| formula | space group | case | experiment | theory | remark | result |
|---|---|---|---|---|---|---|
| ordered Mg0.5Hg0.5Se | R3m, no. 160 | - | - | revTPSS | - | directional harmonic mean hole mass ⟨1/m_h*⟩⁻¹ 0.143 m₀ |
| Ga2Zn3CdAg2S8 | P1, no. 1 | uniaxial [010] strain of -1.5% | - | DFT (PBEsol) | - | directional harmonic mean hole mass ⟨1/m_h*⟩⁻¹ 0.434 m₀; strain-induced change in total energy 1.102 meV atom⁻¹; uniaxial stress (tension positive) -1.030 GPa |
| RuAsS | P21 | on the lattice of RuAsSe | - | DFT (r2SCAN) | doubtful | directional harmonic mean hole mass ⟨1/m_h*⟩⁻¹ 1.786 m₀ |
| TaBiO4 | Cmc2_1, no. 36 | - | - | DFT (PBEsol) | - | directional harmonic mean hole mass ⟨1/m_h*⟩⁻¹ 1.356 m₀ |
| B7N2P2As3 | Cm, no. 8 | - | - | r²SCAN+rVV10 | - | directional harmonic mean hole mass ⟨1/m_h*⟩⁻¹ 0.285 m₀ |
| LaCa2AsO6 | P2_1/c, no. 14 | - | - | DFT (r2SCAN) | - | directional harmonic mean hole mass ⟨1/m_h*⟩⁻¹ 1.909 m₀ |
| Al2SiO5 | Cmcm, no. 63 | - | Al2SiO5 (andalusite, Pnnm): longitudinal speed of sound = 9.573 km/s (single crystal, Reuss average from single-crystal constants, Brillouin scattering); Al2SiO5 (sillimanite, Pnma): shear modulus = 95.1 GPa (single crystal, Voigt average from single-crystal constants, Brillouin scattering), Young's modulus = 235.9 GPa, Poisson's ratio = 0.2705 (single crystal, isotropic average) | DFT (PBEsol) | - | directional harmonic mean hole mass ⟨1/m_h*⟩⁻¹ 2.131 m₀; Hill shear modulus 122.3 GPa; VRH-averaged elastic modulus E 310.1 GPa; Poisson's ratio from the Hill-averaged bulk and shear moduli 0.268; polycrystalline longitudinal sound velocity 10.32 km/s |
| Ag3NaFr4S4 | C2/m, no. 12 | at 4 GPa | - | DFT (PBEsol) | - | directional harmonic mean hole mass ⟨1/m_h*⟩⁻¹ 0.936 m₀ |